Computed values

transition-state theory with Eckart tunneling on r2SCAN-D4//ωB97X-D3(BJ) gives the gas-phase oxidative addition Ru(CH3)Cp(CO) + CH3OH → RuH(CH3O)(CH3)Cp(CO) (remark: the same calculation in ωB97M-V missed its lab check on rates; may be far slower at low pressure) a log10 of the rate constant in cm³ molecule⁻¹ s⁻¹ (100 °C, high-pressure limit) of -15.9, a log10 of the rate constant in cm³ molecule⁻¹ s⁻¹ (200 °C, high-pressure limit) of -15.8, a log10 of the rate constant in cm³ molecule⁻¹ s⁻¹ (300 °C, high-pressure limit) of -15.6 and a log10 of the rate constant in cm³ molecule⁻¹ s⁻¹ (400 °C, high-pressure limit) of -15.5.
r2SCAN gives Be impurity in hexagonal NbN (P-6m2, No. 187) (rich limits set by the pure elements or spontaneous vacancies, ignoring other compounds) (remark: not checked against measurements) an equilibrium activation energy of diffusion as an interstitial, from its most stable site (Nb-rich) of 5.10 eV and an equilibrium activation energy of diffusion as an interstitial, from its most stable site (N-rich) of 6.27 eV.
r2SCAN gives a Zn atom (with a share of the trapped electrons; neighbours O at 1.96, 2.01 and 2.13 Å; nearest metal Zn at 2.41 Å; 2.05 Å from the defect) at an O vacancy with one H 2.2 Å away (charge -1; as H on metal; the missing O was bonded to 1 Ga and 3 Zn; the metals nearest to the vacant site are Zn at 1.5 Å, Zn at 1.9 Å, Zn at 2.1 Å, Ga at 2.3 Å and Ga at 3.4 Å) in a-GaZnO (Ga:Zn = 1:1) (remark: not checked against measurements; a learned potential made the glass; the structure isn't a minimum in HSE06; metals trap two of the electrons; without the cell's charged background, about 0.2 eV higher per unit of positive charge; with the core hole its sign may differ) an initial-state Zn 1s binding-energy shift (relative to its element's mean in the defect-free film) of 0.46 eV and an initial-state Zn 1s binding-energy shift (relative to the same atom without the defect) of 0.23 eV.
ωB97M-V/C-PCM//B3LYP-D4 predicts that the aqueous oxidation of the In-As bond of In(OH)2(H2O)-AsH2 (a cluster model of InAs) by H2O2 (1 further explicit water, etchant at 1 mol/L, multistep oxidation) (remark: this method missed its lab check; probably too high, as this functional overestimates saddles with a long O-O bond; the metal has fewer neighbors than in many solids, so may react far more easily than its film; the metal may hold too few waters; ωB97M-V's barriers on metals are below measured ones) has a Gibbs energy barrier at 25 °C (largest rise from the reactants or any minimum reached first) of 128.9 kJ/mol and a log10 of the Eyring rate per bond in s⁻¹ (25 °C, 1 mol/L of etchant) of -9.8.
PBEsol predicts that Ta diffusion along the coincidence interface between Ru (0001) and the N-terminated (111) face of TiN (matched at 16:13 surface cells, rotated by 13.9°, TiN strained by 0.3% and 0.3%) (remark: the same calculation in r2SCAN missed its lab check; an idealized interface) has an activation energy including any defect formation (along [2-1-10]) of 4.00 eV, an activation energy including any defect formation (along [01-10]) of 4.00 eV, an activation energy in the easiest direction minus the bulk's of -1.36 eV and an activation energy in the easiest direction minus the bulk's, plus the segregation energy of -3.34 eV.
optB88-vdW//rev-vdW-DF2 gives SiH3Cl(a) → SiH3(a) + Cl(a) on Si-terminated t-WSi2(112) predosed to a coverage of 16.9 F atoms/nm² (1.24 nm² cell) (remark: the same calculation in rev-vdW-DF2 missed its lab check on clean surfaces' barriers; the layer has a lower arrangement that the search missed; the surface itself rearranges; the layer rearranges into a higher form than its reference, and a lower one may exist; may include a further rebuilding of the surface) an energy of the transition state relative to the gas-phase reactant of 3.68 eV.
DD-r2SCAN gives Pt on Ga's site in zinc-blende GaP (F-43m) (in its lowest form at each charge) (remark: the spin is unsure; not checked against measurements) a relaxation volume (charge 0) of -1.2 Å³, a slope of the formation energy with tensile biaxial strain in the (001) plane (charge 0) of 8 meV/% and a slope of the formation energy with tensile strain under uniaxial stress along [110] (charge 0) of 4 meV/%.
PBEsol gives substitutional Zr on the Al site at the Σ3 (112)[1-10] symmetric tilt grain boundary of CsCl-type RhAl (one solute atom per 0.87 nm²) (remark: not checked against measurements) a segregation energy from a substitutional site in bulk RhAl (negative if bound) (most stable site) of -0.60 eV.
r2SCAN+rVV10 gives the ligand transfer F* + SiCl(CH3)3 → Cl* + SiF(CH3)3, which hands Cl to a top Sc atom (originally bonded to 5 F) on ScF3(100) surface at its five-coordinated site (1.62 nm² cell) (remark: this method missed its lab check on barriers; a more strongly bound state lies off this path) an overall barrier (largest rise from any state to a later one, desorption included) of 0.88 eV.
r2SCAN ΔSCF on r2SCAN+rVV10 geometries predicts that an N atom (bonded to 2 C, and to Ga of the surface) of intact adsorbed Sn(NMe2)4 on clean (110)-oriented GaAs surface (coverage 0.74 per nm²) (remark: not checked against measurements; partly dissociated, with a bond stretched by over 18%) has a core-level N 1s binding-energy shift (relative to N bonded to 2 C and Sn in gaseous Sn(NMe2)4) of -0.34 eV, an initial-state part of the N 1s shift (relative to N bonded to 2 C and Sn in gaseous Sn(NMe2)4) of 1.68 eV and a final-state (screening) part of the N 1s shift (relative to N bonded to 2 C and Sn in gaseous Sn(NMe2)4) of -2.02 eV.
PBEsol on HSE06 geometries predicts that the Li_Ga–Ge_Ga complex in wurtzite GaN (charge +1, spin 1, about C1 symmetry, nucleus: Ga with 4 N at 1.93 to 1.95 Å, 3.88 Å from the atom with the most spin) has a quadrupole coupling eQVzz/h of ⁶⁹Ga of 9.62 MHz and a net spin on the atom (in its Voronoi cell) of 0.000 electrons.
r2SCAN on HSE06 geometries gives F on O's site next to Sc on Hf's site in HfO2 (Pca21) (charge -1, spin 1/2, on the O site with 3 Hf at a mean 2.10 Å, about C1 symmetry, nucleus: Hf with 7 O at 2.04 to 2.26 Å, 3.25 Å from the atom with the most spin) (remark: hardly checked against measurements for such a metal; this charge is never the stable one; the electron may be partly the host's own; the orbital term is left out, and may be large; the isotropic part lacks core polarization) an isotropic ¹⁷⁷Hf hyperfine coupling a of -4.80 MHz and an axial ¹⁷⁷Hf hyperfine coupling b (A∥ = a + 2b) of 7.24 MHz.
optB88-vdW//rev-vdW-DF2 gives the reaction CH3CHCH* → CH3CCH* + H* on Al-terminated NiAl(100) (remark: not checked against measurements) a reaction energy (each species adsorbed separately) of -0.38 eV.
r2SCAN ΔSCF on r2SCAN+rVV10 geometries predicts that a C atom (in C6H20HfN3O3Zr; bonded to 3 H and N; one of 6 alike) of the adsorbed product of the step Zr-O-H* + Hf(NMe2)4 → Zr-O-Hf(NMe2)3* + HNMe2 (earlier: ZrCl4 binds at O-H and loses Cl as HCl, then H2O replaces the grafted group's Cl with OH, releasing HCl (three times)) on α-cristobalite SiO2(101) with 4.9 single silanols per nm² (coverage 0.61 per nm²) (remark: not checked against measurements; the product may have lower forms) has a core-level C 1s binding-energy shift (relative to C bonded to 3 H and N in gaseous Hf(NMe2)4, a mean over 8 such atoms) of -0.17 eV, an initial-state part of the C 1s shift (relative to C bonded to 3 H and N in gaseous Hf(NMe2)4, a mean over 8 such atoms) of 0.47 eV and a final-state (screening) part of the C 1s shift (relative to C bonded to 3 H and N in gaseous Hf(NMe2)4, a mean over 8 such atoms) of -0.64 eV.
B2GP-PLYP-D3(BJ)//ωB97X-D3(BJ) predicts that the gas-phase dissociative electron attachment e⁻ + Hf(GeH3)(NMe2)3 → Hf(NMe2)3⁻ + GeH3 (remark: not checked against measurements) has a thermochemical threshold energy at 0 K of 3.10 eV.
ωB97X-D3(BJ) predicts that the product complex of the gas-phase silylation Ir(cod)Cp + SiH4 → Ir(SiH3)(cod) + CpH (singlet; cod: 1,5-cyclooctadiene) has an entropy at 298 K and 1 bar relative to the separated reactants of -167.0 J/(mol K) and a total Hirshfeld charge on the first reactant's atoms of 0.12 e.